{"compound": "C1 Hf1 N1 Ti1", "space_group": "Pmn21, #31", "method": "PBEsol+DMFT", "highest long-lived on-site d-electron moment in the paramagnetic (PM) phase [Bohr magnetons]": 0.091, "largest instantaneous d-shell magnetic moment [Bohr magnetons]": 1.465, "mass enhancement m*/m": 1.117}
{"compound": "Br5 Cs2 Mo1 O1", "space_group": "I4mm, #107", "system": "+3% biaxial strain in the (001) plane", "method": "PBEsol+DMFT", "highest long-lived on-site d-electron moment in the paramagnetic (PM) phase [Bohr magnetons]": 0.943, "largest instantaneous d-shell magnetic moment [Bohr magnetons]": 1.762}